## BaY3Al8 (space group P3m1)
DFT-PBEsol results
density of states within about 0.4 eV of the Fermi level: 0.543 states/eV per atom

## In2Ga2Al3Sb7 (space group R3m)
DFT-PBEsol results
remark: without LO-TO splitting
highest zone-center phonon frequency: 320 cm⁻¹

## PtBiTe (space group Pmn21), at the lattice parameters of PtSbTe
BLYP results
density of states within about 0.2 eV of the Fermi level: 0.533 states/eV per atom

## TaNbNi (space group Cmmm)
MACE-MPA-0 (machine-learned potential) results
volume: 15.7 Å³ per atom